## amorphous In-Ga-O with In:Ga = 1:2, O atom (bonded to 2 Ga; 1.88 Å from the defect) at interstitial H (charge +1; as a hydroxyl; nearest metals Ga at 2.4 Å, In at 2.5 Å, Ga at 2.6 Å, In at 2.7 Å and Ga at 2.8 Å)
r²SCAN results
remark: such values missed their lab check; a learned potential made the glass
quadrupole coupling C_Q of ¹⁷O: -4.61 MHz
field-gradient asymmetry η: 0.75

## α-quartz SiO2(0001) with 9.7 geminal OH groups per nm², etch step (*O)2Si(OH)2 + H2O(g) → (*O)Si(OH)3 + *OH (H2O breaking the Si-O back bond), surface unit cell of 1.44 nm²
transition-state theory on HSE06-D3(BJ)//r²SCAN+rVV10 results
remark: r2SCAN+rVV10 missed its lab check on barriers
log10 of the rate of crossing the barrier in s⁻¹ (from the gas at 1 Torr, per free site, 25 °C): -23.4
log10 of the rate of crossing the barrier in s⁻¹ (from the gas at 1 Torr, per free site, 250 °C): -12.5
log10 of the rate of crossing the barrier in s⁻¹ (from the gas at 1 Torr, per free site, 600 °C): -6.6
log10 of the rate constant of crossing the barrier in s⁻¹ (from the adsorbed state, 25 °C): -20.8
log10 of the rate constant of crossing the barrier in s⁻¹ (from the adsorbed state, 250 °C): -6.7
log10 of the rate constant of crossing the barrier in s⁻¹ (from the adsorbed state, 600 °C): 0.8

## the gas-phase dissociative electron attachment e⁻ + SOI2 → SI2 + O⁻
r²SCAN-D4//ωB97X-D3(BJ) results
remark: not checked against measurements
thermochemical threshold energy at 0 K: 2.74 eV

## the aqueous conversion of [CeCl2(OH)(H2O)5] (dodecahedral, doublet) to [CeCl2(OH)(H2O)4] (pentagonal bipyramidal, doublet), balanced by liquid water
PBE0-D3(BJ)/SMD//B3LYP-D4 with no outer waters results
remark: not checked against measurements
standard Gibbs energy change at 25 °C: -0.3 kJ/mol